{"compound": "PtS₆V₂", "space_group": "C2/m", "system": "free-standing 2D crystal, 2-layer", "method": "LDA", "work function [eV]": 5.73}